Calculated properties

The (101) surface of Na2PdH4 (I4/mmm) (12.3 Å film) was studied in HSE, where its electron affinity (EA) equals 2.1 eV.
SrMg2Ir4Si4 (I-42m) was studied in mBEEF, where its mean density of states in a window of roughly ±0.4 eV centred on EF equals 0.378 states/eV per atom.